{"compound": "Al₂IrRu₃Ta₂", "space_group": "P4mm", "method": "BLYP", "DOS near EF (about ±0.2 eV) [states/eV per atom]": 0.525}
{"compound": "HfBe₅", "space_group": "P6/mmm", "method": "PBEsol", "bulk resistivity at room temperature [μΩ·cm]": 28.5}
{"compound": "Mg3Zr2TiN6", "space_group": "C2/m", "method": "r2SCAN-L", "remark": "doubtful", "electron effective mass m* [m0]": 0.43}
{"compound": "Mg2SnS3O", "space_group": "Cm", "system": "+5.4% shear strain between [001] and [010]", "method": "HSE06", "remark": "without LO-TO splitting", "maximum zone-center phonon frequency (no LO-TO splitting) [cm-1]": 571}
{"compound": "Mg₂SeBr₂", "space_group": "P3̄m1", "method": "TM", "remark": "doubtful: it includes the strain energy of another functional's geometry", "formation energy from the elements [eV atom⁻¹]": -1.56}
{"compound": "InPdPtSc", "space_group": "F4̄3m", "method": "r2SCAN+SOC", "volume [Å3/atom]": 17.4}
{"compound": "SnHfS₄", "space_group": "P3m1", "system": "+0.75% biaxial strain in the (0001) plane", "method": "MACE-MPA-0+D3(BJ) (machine-learned potential)", "elastic strain energy [meV per atom]": 1.382, "average in-plane stress (tensile positive) [GPa]": 1.326}
{"compound": "PtNiCu6", "space_group": "P4/mmm", "method": "EAM (force field)", "bulk elastic modulus [GPa]": 147}
{"compound": "CuMnCa₃O₅", "space_group": "Imm2", "method": "PBEsol", "total magnetic moment per atom [μB/atom]": 0.37}
{"compound": "PtWZr₆", "space_group": "I4/mmm", "system": "-2.4% uniaxial strain along [110]", "method": "PET-MAD-S 1.6 (machine-learned potential)", "elastic strain energy [meV per atom]": 4.006, "σ (uniaxial, tension positive) [GPa]": -2.618}
{"compound": "Sc2MoAl3", "space_group": "R-3m", "method": "HSE06", "formation energy from the elements [eV atom⁻¹]": -0.48}
{"compound": "SnSi6C", "space_group": "P-42m", "system": "+2.4% biaxial strain in the (001) plane", "method": "BLYP", "volume [Å3/atom]": 20.5}
{"compound": "Ba2MnTeO6", "space_group": "Fm-3m", "method": "PBEsol", "remark": "not the ground state", "formation energy from the elements [eV atom⁻¹]": -2.08}
{"compound": "Pr₂LiO₃H", "space_group": "Immm", "method": "v2-sregTM", "total magnetic moment per atom [μB/atom]": 0.57}
{"compound": "RhVSb", "space_group": "F4̄3m", "method": "r2SCAN+SOC", "total magnetic moment per atom [μB/atom]": 0.33}
{"compound": "Al₄N₃P", "space_group": "I4̄2m", "method": "r2SCAN", "formation energy from the elements [eV atom⁻¹]": -1.21}